Computed values

1. hydroxylated α-cristobalite SiO₂(101) with 4.9 single silanols per nm², reaction O-MoCl4* + H2O + H2O → O-MoCl3(OH)* + HCl + H2O (co-reactant's ligand exchange; following O-H* + MoCl5 → O-MoCl4* + HCl; the grafted Mo is bonded to one O of the surface), 1.63 nm² cell: rev-vdW-DF2//r2SCAN+rVV10 (remark: not checked against measurements) co-adsorption energy of both molecules before reaction (negative if bound) -1.31 eV, reaction energy (from the separated reactants to the separated products) 0.11 eV, reaction energy (from the separated reactants to the adsorbed products, before desorption) -0.71 eV, desorption energy of both gaseous products 0.82 eV